Calculated properties

amorphous In-Zn oxide (In:Zn = 1:1), Zn atom (bonded to 4 O; 3.48 Å from the defect) at an O vacancy with one H 2.2 Å away (charge -1; as H on metal; the missing O was bonded to 2 In and 1 Zn; the metals nearest to the vacant site are In at 1.6 Å, In at 1.8 Å, Zn at 2.3 Å, In at 3.2 Å and In at 3.3 Å) by r²SCAN (remark: such values missed their lab check; a learned potential made the glass; the structure isn't a minimum in HSE06; it may ionize in a larger cell; metals trap two of the electrons, and in HSE06 such forms are almost never as stable as charge +1) -> ⁶⁷Zn C_Q -22.8 MHz, EFG asymmetry parameter η 0.88
acetic acid adsorbed on AlN(0001), with OH on three in four of the top Al atoms and H2O on the rest, non-dissociative adsorption, θ = 1.00 nm⁻² by r2SCAN+rVV10 (remark: the slab has an unscreened polarization field; the surface is metastable, as it has a lower form; at best metastable, as a reacted form is lower in r2SCAN+rVV10) -> r_min(H···O), hydrogen bond O–H···O with adsorbate as H donor 1.43 Å, largest change in O-H bond length on adsorption 0.088 Å, largest change in C-O bond length on adsorption -0.060 Å, largest change in C-H bond length on adsorption -0.004 Å